First-principles data

At the r2SCAN+rVV10 level, RhZrTe4 (P-3m1) shows a formation energy of -0.7 eV per atom. According to r2SCAN+U, the zinc indium molybdenum oxide Zn2InMoO5 (R3m, #160) has a formation energy of -1.7 eV per atom. At the r2SCAN+rVV10 level, LiGa2SbSe2 (I-4m2, #119) shows a formation energy of -0.7 eV per atom. At the r2SCANh level, Sr27Se20S6 (Fm-3m, #225) shows a formation energy of -2.4 eV per atom. At the HSE06 level, the sodium copper oxide Na2CuO2 (Cmc21, #36) shows a formation energy of -1.1 eV per atom. According to r2SCAN, the copper molybdenum oxide Cu3MoO6 (P-1, #2) has a formation energy of -1.3 eV per atom. At the r2SCAN level, the barium copper telluride Ba2CuTe3 (P1, #1) shows a formation energy of -1.4 eV per atom. According to r2SCAN, AuGeNbO5 (P21, #4) has a formation energy of -1.8 eV per atom. According to r2SCAN+rVV10, Sc4Ir2Zn3Sn4 (P-43m) has a formation energy of -0.5 eV per atom. According to r2SCAN+rVV10, Ga2GeSb (P3m1, #156) has a formation energy of 0.0 eV per atom. At the r2SCAN level, the strontium platinum telluride Sr3PtTe4 (P-1, #2) shows a formation energy of -1.4 eV per atom. According to r2SCAN, Fe2Pt5Al intermetallic (Cmmm, #65) has a formation energy of -0.5 eV per atom.